Crystal  Symmetry  Functional  Result
ZrS2IBr  P-1  r²SCAN+rVV10  atomic volume 29 Å3/atom
Ti4WMn5  P4/mmm, #123  r2SCAN  formation energy per atom -0.1 eV per atom